compound & case & theory & d(Sn–F) [angstrom] \\
\hline
[SnF$_{6}$]²⁻ dissolved in water & octahedral, singlet & B3LYP-D4/C-PCM with no outer waters & 2.007 \\